Calculated properties

* Sr$_{2}$SnTiO$_{6}$ (space group P4/mmm): RPBE V/N 13.5 Å³/atom
* villiaumite (sodium fluoride), sheared by +3% between the [001] and [110] axes: MACE-MPA-0 (machine-learned potential) strain energy 1.032 meV per atom, stress in shear 0.819 GPa
* ordered Fe$_{3}$Ge$_{0.5}$Si$_{0.5}$ (space group P4/mmm), (001) biaxial strain, ε = -2%: DFT-PBE density of states within about 0.2 eV of the Fermi energy 0.744 states/eV per atom, spin polarization near E$_{F}$ -61.91 %, highest spin moment of any atom 2.174 μ_B, strain energy 5.871 meV per atom, average in-plane stress (tensile positive) -4.280 GPa
* Sr$_{2}$CoVO$_{6}$ (space group Cm): DFT (r2SCAN) highest spin moment of any atom 2.960 μ_B
* monoclinic gadolinium(III) oxide (space group C2/m), (001) biaxial strain, ε = -2.4%: rigid-ion Morse (force field) strain energy 11.02 meV per atom, average in-plane stress (tensile positive) -5.262 GPa
* GeBi$_{2}$STe$_{3}$, nanosheet, ε$_{yy}$ = +4.5%, other strain components zero, y in-plane and ⊥ shortest lattice vector: DFT (LDA) mean distance to the closest neighbouring atom 2.894 Å, thickness between the outermost atoms 10.26 Å, min. Ge–1NN distance 2.790 Å, longest Ge–neighbour distance in the first coordination sphere 3.052 Å
* ScGe$_{2}$SbTe$_{5}$ (space group P3m1), (0001) biaxial strain, ε = +1%: PBEsol0 calculated electronic band gap 1.24 eV
* Ca$_{2}$ZnO$_{3}$ (space group Immm), (001) biaxial strain, ε = +1.2%: HSE06@PBE calculated electronic band gap 4.08 eV